Q: What does r2SCAN meta-GGA give for monoclinic Cd$_{2}$Cs$_{2}$SnTe$_{4}$ in #12 (using the Rb$_{2}$SnCd$_{2}$Te$_{4}$ cell parameters)?
A: The mean distance to the nearest neighbour is 3.063 Å and the mean distance from the Cs site to its 14 nearest neighbours is 4.140 Å.

Q: What does r2SCAN meta-GGA give for tetragonal ScSiZr$_{2}$ in #119 (using the ScZr$_{2}$Al cell parameters)?
A: The mean distance to the nearest neighbour is 3.046 Å and the mean distance from the Si site to its 12 nearest neighbours is 3.104 Å.

Q: What does HSE06 hybrid DFT give for tetragonal BaNNbO$_{2}$ in #99 (using the SrNbNO$_{2}$ cell parameters)?
A: The mean distance to the nearest neighbour is 2.062 Å and the mean distance from the Ba site to its 8 nearest neighbours is 2.781 Å.

Task: estimate the r2SCAN meta-GGA result for hexagonal La$_{2}$O$_{3}$ in #164 (applied [1-100]–[0001] shear of +3.6%).
Answer: mean distance to the nearest neighbour 2.431 Å, shortest distance from La to its first shell of neighbours 2.365 Å and longest distance from La to its first shell of neighbours 2.794 Å

Task: estimate the r2SCAN meta-GGA result for hexagonal Ag$_{5}$Sn in #189 (+2% equibiaxial strain in (0001), other strain components zero).
Answer: mean distance to the nearest neighbour 2.977 Å, shortest distance from Ag to its first shell of neighbours 2.975 Å and longest distance from Ag to its first shell of neighbours 3.042 Å

Task: estimate the r2SCAN meta-GGA result for orthorhombic PdSnY$_{2}$ in #38 (using the Y$_{2}$PdGe cell parameters).
Answer: mean distance to the nearest neighbour 2.867 Å and mean distance from the Sn site to its 9 nearest neighbours 2.979 Å

Task: estimate the HSE06 hybrid DFT result for Na2CaHfTe4 in P2/m (-2.4% biaxial strain in the (001) plane, other dimensions held).
Answer: mean distance to the nearest neighbour 2.989 Å, shortest distance from Te to its first shell of neighbours 2.879 Å and longest distance from Te to its first shell of neighbours 3.277 Å

Q: What does rVV10 give for trigonal CCl$_{2}$La$_{2}$ in #164 (using the Gd$_{2}$CCl$_{2}$ cell parameters)?
A: The mean distance to the nearest neighbour is 2.741 Å and the mean distance from the La site to its 6 nearest neighbours is 2.763 Å.